{"compound": "Cu at the Σ7 (321)[-111] symmetric tilt grain boundary in fcc Ir", "system": "substituting for Ir, 3.62 solute atoms per nm²", "method": "LAK + Landauer transport", "remark": "the same calculation in r2SCAN missed its lab check on pure metals' clean boundaries; may not be converged", "ΔγGB (specific resistance change from the clean GB) [fΩ m²]": 0.165, "specific resistance (resistance × area) [fΩ m²]": 0.982, "mean reflection coefficient for electrons [%]": 66.0, "area-normalized Landauer conductance [×10¹⁵ S/m²]": 0.6720}
{"compound": "Sn dopant at a symmetric tilt grain boundary in bcc Mo (Σ17, boundary plane (530), rotation axis [001])", "system": "substituting for Mo, 1.15 solute atoms per nm²", "method": "LAK + Landauer transport", "remark": "the same calculation in r2SCAN missed its lab check on pure metals' clean boundaries; may not be converged", "ΔγGB (specific resistance change from the clean GB) [fΩ m²]": 0.038, "specific resistance (resistance × area) [fΩ m²]": 0.975, "mean reflection coefficient for electrons [%]": 53.0, "area-normalized Landauer conductance [×10¹⁵ S/m²]": 0.5432}
{"compound": "Zn at the symmetric Σ11 (332)[1-10] tilt GB in face-centered cubic Cu", "system": "substituting for Cu, 0.83 solute atoms per nm²", "method": "r2SCAN + Landauer transport", "remark": "this method missed its lab check on pure metals' clean boundaries; may not be converged", "ΔγGB (specific resistance change from the clean GB) [fΩ m²]": -0.005, "specific resistance (resistance × area) [fΩ m²]": 0.177, "mean reflection coefficient for electrons [%]": 16.6, "area-normalized Landauer conductance [×10¹⁵ S/m²]": 0.9353}
{"compound": "nitrogen-containing Σ = 3 (110) twist boundary in body-centred cubic W", "system": "interstitial, 4.69 solute atoms per nm²", "method": "LAK + Landauer transport", "remark": "the same calculation in r2SCAN missed its lab check on pure metals' clean boundaries; the functionals differ widely on the added resistance; may not be converged", "ΔγGB (specific resistance change from the clean GB) [fΩ m²]": -0.54, "specific resistance (resistance × area) [fΩ m²]": 1.53, "mean reflection coefficient for electrons [%]": 51.7, "area-normalized Landauer conductance [×10¹⁵ S/m²]": 0.3378}
{"compound": "nickel-containing Σ = 3 (111)[1-10] symmetrical tilt (coherent twin) boundary in face-centred cubic Rh", "system": "substituting for Rh, 5.33 solute atoms per nm²", "method": "LDA + Landauer transport", "remark": "the same calculation in r2SCAN missed its lab check on pure metals' clean boundaries; what a magnetic solute adds depends strongly on the functional; the functionals differ on the solute's moment; may not be converged; its magnetic state is unsure", "ΔγGB (specific resistance change from the clean GB) [fΩ m²]": 0.11, "specific resistance (resistance × area) [fΩ m²]": 0.188, "mean reflection coefficient for electrons [%]": 29.3, "area-normalized Landauer conductance [×10¹⁵ S/m²]": 1.561}
{"compound": "CsCl-type RuAl bicrystal with Ru-for-Al substitution at its Σ5 (210)[001] symmetric tilt boundary", "system": "0.84 solute atoms per nm²", "method": "PBEsol + Landauer transport", "remark": "the same calculation in r2SCAN missed its lab check on pure metals' clean boundaries; what a magnetic solute adds depends strongly on the functional; the functionals differ on the solute's moment; may not be converged; its magnetic state is unsure", "ΔγGB (specific resistance change from the clean GB) [fΩ m²]": 0.080, "specific resistance (resistance × area) [fΩ m²]": 1.78, "mean reflection coefficient for electrons [%]": 70.4, "area-normalized Landauer conductance [×10¹⁵ S/m²]": 0.3959}
{"compound": "Mg substituting for Si at the (011) twin boundary in MnP-type NiSi", "system": "1.51 solute atoms per nm²", "method": "LAK + Landauer transport", "remark": "the same calculation in r2SCAN missed its lab check on pure metals' clean boundaries; the solute hardly binds there; the solute's site lies off the boundary plane; may not be converged", "ΔγGB (specific resistance change from the clean GB) [fΩ m²]": 0.41, "specific resistance (resistance × area) [fΩ m²]": 2.30, "mean reflection coefficient for electrons [%]": 56.2, "area-normalized Landauer conductance [×10¹⁵ S/m²]": 0.2449}